First-principles data

crystal	symmetry	theory	calculated fundamental gap at the DD-RSH-CAM level [eV]
K12SiTe3F10	Pmmm	DD-RSH-CAM	4.78